the gas-phase dissociation OsS2 → OsS + S; PBE0-D3(BJ)//ωB97X-D3(BJ) (remark: not checked against measurements); bond cleavage energy at 0 K: 4.92 eV
the gas-phase dissociation Mg(NH2)(NEt2) → Mg(NH2) + NEt2; PBE0-D3(BJ)//ωB97X-D3(BJ) (remark: not checked against measurements); bond cleavage energy at 0 K: 2.84 eV